oxygen interstitial in low-density a-InGaZnO4 with a density of 4.75 g cm⁻³, at a site where it rests at charge 0 as a peroxide ion, with O bonded to Zn at 1.95 Å, In at 2.15 Å, and O bonded to Zn at 2.12 Å, In at 2.29 Å, In at 2.31 Å by r²SCAN (remark: a learned potential made the glass; not checked against measurements, and a related check on crystals missed; a single hole may be bound too weakly; one site in one model) → E_CBM - E(0/−) 0.76 eV, E_CBM - E(−/2−) 0.99 eV, E(0/−) - E_VBM 0.84 eV, E(−/2−) - E_VBM 0.61 eV
V_O in a-In-Ga-Zn-O (In:Ga:Zn = 2:3:1), 174-atom sample no. 8 by HISS (remark: a learned potential made the glass; not checked against measurements; corrected for the glass's own relaxation) → +2/0 transition level depth below the conduction band edge, from the global-minimum site of each charge state 0.09 eV
interstitial oxygen in amorphous indium gallium zinc oxide (In:Ga:Zn = 2:1:2), at a site where it rests at charge 0 as a peroxide ion, with O bonded to Ga at 1.88 Å, Zn at 2.01 Å, and O bonded to In at 2.12 Å, Zn at 2.16 Å, In at 2.50 Å by HISS (remark: a learned potential made the glass; not checked against measurements, and a related check on crystals missed; a single hole may be bound too weakly; one site in one model) → E_CBM - E(0/−) 0.63 eV, E_CBM - E(−/2−) 1.70 eV, E(0/−) - E_VBM 2.67 eV, E(−/2−) - E_VBM 1.60 eV
N on O's site in amorphous In-Ga-Zn oxide (In:Ga:Zn = 5:1:6), at an O site originally bonded to Ga at 1.82 Å, In at 2.15 Å, In at 2.16 Å by HSE06 (relaxed in HSE06) (remark: a learned potential made the glass; not checked against measurements, and a related check on crystals missed; the RPA puts such levels lower in energy; one site in one model; may include the glass's own relaxation) → E_CBM - E(+/−) 0.18 eV